Calculated properties

LaYTaNbO8 [C2] | r2SCAN (remark: doubtful: it includes the strain energy of another functional's geometry) | mixing enthalpy with respect to C2 LaYTa₂O₈ and C2 LaYNb₂O₈ 0.343 meV/atom